Within vdW-DF2, hexafluoroacetylacetone (enol) adsorbed on bare Cu(111) (coverage 1.14 per nm², intact) is found to have a minimum C-Cu distance between adsorbate C and surface Cu of 2.19 Å.